First-principles data

transition-state theory on optB88-vdW//r2SCAN+rVV10 (no better than guessing on published processes) run on bare TiN(100) versus amorphous SiO2 with 4.1 OH per nm², initial uptake of WCl5 after the inhibitor aniline (100 Pa; a layer with a one-molecule gap in each cell wherever it stays), precursor at 10 Pa (remark: r2SCAN+rVV10 missed its lab check on sticking probabilities; first steps on ideal surfaces, not a film's selectivity; one patch of a glass that a learned potential made; the slab has a lower form; this approach missed its lab check on selectivity; uptake on TiN(100) is rough) finished: log10 of the uptake rate on TiN(100) over that on SiO2 (250 °C) = 0.1, log10 of the uptake rate on TiN(100) over that on SiO2 (400 °C) = 0.7, log10 of the uptake rate on TiN(100) over that on SiO2 (550 °C) = 1.2